DFT results

Formula  System  Theory  Energy of formation [eV per atom]
InSe  freestanding sheet  PET-OMat-S+D3(BJ) (machine-learned potential)  -0.42